[DFT-PBEsol] Fr2MoOI5 in I4mm (remark: not the ground state; without LO-TO splitting): highest-frequency Γ mode without LO–TO splitting = 961 1/cm
[SevenNet-l3i5 (machine-learned potential)] B19 MoPt, -2.4% biaxial strain in (010), no Poisson relaxation (remark: without LO-TO splitting): highest-frequency Γ mode without LO–TO splitting = 219 1/cm
[r2SCAN+D3(BJ)] TiPtSSe3 in P3m1, in the unit cell of ZrPtSSe3 (remark: without LO-TO splitting): highest-frequency Γ mode without LO–TO splitting = 303 1/cm
[rVV10] ordered In0.25Ga0.75Te0.75Se0.25 in P3m1, +1.5% (0001) biaxial strain (remark: without LO-TO splitting): highest-frequency Γ mode without LO–TO splitting = 261 1/cm